r2SCAN predicts that an O atom (bonded to 3 In; 3.12 Å from the defect) at interstitial H (charge -1; as a hydroxyl; nearest metals Ga at 2.4 Å, Ga at 2.4 Å, In at 2.6 Å, In at 2.7 Å and In at 2.9 Å) in amorphous InGaZnO₄ generated with a cooling rate of 3 K/ps (remark: such values missed their lab check; a learned potential made the glass; metals trap two of the electrons, and in HSE06 such forms are almost never as stable as charge +1) has a ¹⁷O quadrupolar coupling constant C_Q of 4.27 MHz and an EFG asymmetry parameter η of 0.26.
r2SCAN predicts that an O atom (bonded to 3 In and 1 Zn at 2.01 to 2.24 Å) in amorphous mixed oxide of indium, gallium and zinc in the atomic proportions 4:2:3 (defect-free, quenched sample 5) (remark: such values missed their lab check; a learned potential made the glass) has a ¹⁷O quadrupolar coupling constant C_Q of 1.98 MHz and an EFG asymmetry parameter η of 0.40.